compound	symmetry	system	method	remark	average electron effective mass [m_e]	lab value
VTa<sub>3</sub>O<sub>10</sub>	Pm	-	r2SCAN+D3(BJ)	doubtful	2.92	-
MgCs<sub>4</sub>As<sub>2</sub>Cl<sub>12</sub>	R-3m	-	PBE+D3(BJ)	doubtful	0.55	-
Al<sub>2</sub>GaN<sub>3</sub>	P3m1	-	r2SCAN+D3(BJ)	doubtful	0.26	-
Ga<sub>4</sub>PAs<sub>3</sub>	I-42m	(001) plane strained biaxially by -3%	TASK	doubtful	0.09	GaP0.25As0.75 (alloy, F-43m): electron mass = 0.15 m_e (5.7e+18 carriers per cm³, 300 K, n-type, reflectivity and Faraday rotation)
GeSi<sub>3</sub>O<sub>8</sub>	C2	(001) plane strained biaxially by +0.5%	GGA-PBE	-	0.62	-
LaSrRbTeO<sub>6</sub>	F-43m	6 GPa	GGA-PBE	-	0.54	-
Nb<sub>2</sub>ScCsO<sub>7</sub>	P4/mmm	-	GGA-PBE	-	0.48	-
ZnSnO2	P4mm	at 6 GPa	GLLB-SC	-	0.48	-
MoWO<sub>6</sub>	P4mm	-	r2SCAN meta-GGA	doubtful	0.26	-
Al<sub>4</sub>PAs<sub>3</sub>	Pc	-	r2SCAN+rVV10	doubtful	0.31	-
Al<sub>3</sub>GaMg<sub>2</sub>O<sub>8</sub>	Cm	uniaxial [010] strain of -2.4%	GGA-PBEsol	-	0.33	-
AlGaInP<sub>3</sub>	P3m1	-	PW91	-	0.10	-
Sc3GaP4	Cm	-	GGA-PBE	doubtful	0.84	-
barium lead oxide (BaPbO<sub>3</sub>)	Imma	uniaxial [100] strain of +1%	GGA-PBEsol	doubtful: the gap is so narrow that the bands may be inverted	0.59	-
tetragonal barium metatitanate	-	(110) plane strained biaxially by +1.2%	GGA-PBE	doubtful	0.68	unstrained BaTiO3 (P4mm): electron mass = 6.5 m_e
Ga<sub>5</sub>PAs<sub>4</sub>	R3m	-	GGA-PBEsol	-	0.04	-